Calculated properties

## W3Al2Si4 (C2)
DFT-r2SCAN results
mean E_vac for a set of vacancies: 2.31 eV

## Co3Sn2 (R-3m)
DFT-r2SCAN results
mean E_vac for a set of vacancies: 0.90 eV